DFT results

Within r2SCAN+rVV10, the reaction MoO2Cl2 → MoO2Cl* + Cl* at a full inhibitor layer of acetylacetone (enol) (bound by Hacac + OH* → C5H7O2* + H2O; 3.3 per nm²), less one molecule per cell, on amorphous HfO2 with 6.7 OH/nm² (1.19 nm² cell) (remark: not checked against measurements; one patch of a glass that a learned potential made; the inhibitors move aside, over an unknown barrier; the top may be a constrained point on the way into the layer; the top of the way in, as none of the reaction's own was located) is found to have a TS energy relative to separated reactants of -0.28 eV and a change in transition-state energy due to the inhibitor (inhibited − uninhibited, most favorable site on each) of 1.46 eV. The reaction Ru(tmm)(CO)3 → Ru(tmm)(CO)2* + CO* (Ru(tmm)(CO)3 = tricarbonyl(trimethylenemethane)ruthenium) at a full inhibitor layer of 1-octanethiol (bound by OctSH → C8H17S* + ½ H2; 5.6 per nm²), less one molecule per cell, on bare TiN(100) (1.78 nm² cell) was studied in optB88-vdW//r2SCAN+rVV10 (remark: not checked against measurements; a higher saddle may lie on the way; from a constrained structure, not a true saddle; its electronic state is in doubt; the reference layer relaxed to a lower form), where its surface reaction barrier starting from the adsorbed state equals 2.68 eV. Within rev-vdW-DF2//r2SCAN+rVV10, the reaction RuCp2 → Ru(C5H5)* + C5H5* (opening one of the surface's Si-O bonds; RuCp2 = bis(cyclopentadienyl)ruthenium) on Si-CH3-terminated amorphous SiO2 (4.1 groups per nm²) (1.45 nm² cell) (remark: not checked against measurements; may include the release of crowding strain; one patch of a glass that a learned potential made; the slab may have a lower form) is found to have a ΔE_rxn (separated reactants → adsorbed products) of 3.76 eV.